DFT results

La<sub>2</sub>MgOSc [P4/mmm, tetragonal], neutral magnesium vacancy (V<sub>Mg</sub>), in the magnesium-rich limit by r²SCAN -> formation energy before relaxation 1.79 eV, ΔM<sub>tot</sub> 0.0 μB
CoGa<sub>5</sub>Tm [P4/mmm, tetragonal], neutral gallium vacancy (V<sub>Ga</sub>), 1c position, (x, y, z) = (0.5, 0.5, 0), gallium-rich environment by r²SCAN -> formation energy before relaxation 1.20 eV, change in total magnetic moment excluding 4f moments 0.0 μB
Ga<sub>4</sub>O<sub>8</sub>Si [C2/m, monoclinic], gallium-on-silicon antisite defect (Ga<sub>Si</sub>) by r²SCAN with HSE06 band edges (remark: further charges may be stable) -> number of unpaired spins in charge state 0 1, number of unpaired spins in charge state -1 0.00
(10-1)-oriented Ca<sub>2</sub>SnSrTe<sub>4</sub> surface [P2/m, monoclinic], terminated by CaSnTe<sub>2</sub> over SrCaTe<sub>2</sub>, from the bulk band edges by r²SCAN+rVV10 -> E<sub>vac</sub> − E<sub>VBM</sub> 5.09 eV
(001)-oriented ordered BeGe<sub>0.5</sub>Si<sub>0.5</sub>As<sub>2</sub> surface [I-4, tetragonal], terminated by a half layer of As over BeGe, from the bulk band edges by HSE06 -> EA 4.32 eV
Ba<sub>4</sub>Nb<sub>2</sub>O<sub>12</sub>Te [R3m, rhombohedral], tellurium interstitial (Te<sub>i</sub>), defect formation energy minimized over growth conditions by r²SCAN with HSE06 band edges (remark: further charges may be stable) -> formation energy at the VBM for charge state 0 7.97 eV
(100)-oriented LaO<sub>4</sub>Sr surface [Cm, monoclinic], terminated by O over O, O and Sr by r²SCAN -> electron work function 5.38 eV
α-Ga<sub>2</sub>O<sub>3</sub> [R-3c, rhombohedral], neutral gallium vacancy (V<sub>Ga</sub>), in the gallium-rich limit by r²SCAN -> formation energy before relaxation 10.96 eV, ΔM<sub>tot</sub> 1 μB
Ba<sub>2</sub>InSbSe<sub>5</sub> [Cmc2<sub>1</sub>, orthorhombic], nitrogen substituting for selenium (N<sub>Se</sub>), at (0, 0.28, 0.03) on Wyckoff site 4a, growth optimized to form this defect by r²SCAN+rVV10 with HSE06 band edges (remark: further charges may be stable; By its imaginary polar vibration the perfect crystal would distort at 0 K, and these numbers are for the undistorted form) -> midgap formation energy 2.80 eV
SrRu2Zn2B [P4/mmm], (100) surface, ending in RuZn2 over SrRuB and, on the other side, ending in SrRuB over RuZn2 by r²SCAN -> mean E<sub>surf</sub> 1.63 J m-2, mean tensile surface stress τ (in-plane average) 1.6 N/m
(21-1)-oriented Zn<sub>3</sub>(HPO<sub>4</sub>)(SeO<sub>3</sub>)<sub>2</sub>·H<sub>2</sub>O surface [P-1, triclinic], terminated by O over HO<sub>8</sub>Se by r²SCAN -> E<sub>SS</sub> − E<sub>V</sub> (filled surface states) 0.76 eV, onset of empty surface states below the bulk CB edge 1.83 eV, directionally averaged tensile surface stress 0.4 N/m
BiCl<sub>6</sub>Y [C2, monoclinic] by HSE06 -> theoretical E<sub>g</sub> (monolayer) 5.25 eV
ordered W<sub>0.5</sub>Mo<sub>0.5</sub>S<sub>2</sub> [P-3m1, trigonal], tungsten vacancy (V<sub>W</sub>) by r²SCAN+rVV10 with HSE06 band edges -> ZPL for capture of a valence-band hole (initial charge state -2) 0.70 eV, lattice reorganization energy λ (h⁺ capture, initial q = -2) 0.08 eV, average phonon energy for hole capture in charge state -2 26 meV, lower bound on the Huang–Rhys factor S for hole capture in charge state -2 3.1, classical hole capture barrier (q = -2) 1.20 eV, luminescence band maximum for radiative capture of a hole by the defect with charge -2 0.62 eV
GeO<sub>3</sub>Sr [P-1, triclinic], carbon substituting for oxygen (C<sub>O</sub>), on the 2i (0.31, 0.63, 0.67) site by HSE06 (remark: further charges may be stable) -> transition level ε(+4/+2) measured from the VBM 1.74 eV, transition level ε(+4/+2) measured down from the CBM 3.51 eV, transition level ε(+2/0) measured from the VBM 2.90 eV, transition level ε(+2/0) measured down from the CBM 2.34 eV, acceptor ionization energy (0/-1) 3.23 eV, transition level ε(0/-1) measured down from the CBM 2.02 eV
(10-14)-oriented NaNbS<sub>2</sub> surface [P6<sub>3</sub>/mmc, hexagonal], terminated by S over S and Na<sub>2</sub>Nb<sub>2</sub>, from the bulk band edges by r²SCAN -> EA 2.78 eV
(001)-oriented Ag<sub>2</sub>CuSe<sub>4</sub>Sn surface [I-4, tetragonal], terminated by a half layer of AgCu over 2 Se by r²SCAN+rVV10 -> electron work function 4.36 eV
(31-1)-oriented Ca<sub>2</sub>Mn<sub>3</sub>O<sub>8</sub> surface [C2/m, monoclinic], terminated by 2 O over Mn, from the bulk band edges by r²SCAN+U -> E<sub>vac</sub> − E<sub>VBM</sub> 6.43 eV
(010)-oriented As<sub>6</sub>Ca<sub>5</sub>Sn<sub>2</sub> surface [Pbam, orthorhombic], terminated by Ca over As by r²SCAN+rVV10 -> theoretical E<sub>gap</sub> at the surface 0.54 eV
NaBr·2H<sub>2</sub>O [P2<sub>1</sub>/c, monoclinic], hydrogen vacancy (V<sub>H</sub>), 4e site (0.37, 0.51, 0.24) by r²SCAN+rVV10 with HSE06 band edges -> number of unpaired spins in charge state +1 0.00, number of unpaired spins in charge state 0 1, number of unpaired spins in charge state -1 0.00
HfAu [P4/nmm], (100) surface, ending in HfAu over HfAu by r²SCAN -> Δz of surface Hf (positive away from the slab center) -0.15 Å, Δz of surface Au (positive away from the slab center) -0.01 Å
(010)-oriented CePt surface [Cmcm, orthorhombic], terminated by Ce over Pt by r²SCAN -> electron work function 2.58 eV
(201)-oriented Mg<sub>3</sub>N<sub>2</sub> surface [Ia-3, cubic], terminated by a half layer of Mg over Mg (out of Mg<sub>2</sub>N), N, MgN (out of Mg<sub>2</sub>N), a half layer of Mg and Mg, from the bulk band edges by r²SCAN -> EA 1.79 eV
(100)-oriented CRu<sub>2</sub>Si<sub>2</sub>Y<sub>2</sub> surface [C2/m, monoclinic], terminated by a half layer of C over Y by r²SCAN -> directionally averaged tensile surface stress 1.4 N/m
BeCd<sub>3</sub>S<sub>4</sub> [I-42m, tetragonal], fluorine substituting for sulfur (F<sub>S</sub>), defect formation energy minimized over growth conditions by r²SCAN with HSE06 band edges (remark: further charges may be stable) -> formation energy at the VBM for charge state +1 -0.14 eV, formation energy at the VBM for charge state -1 3.69 eV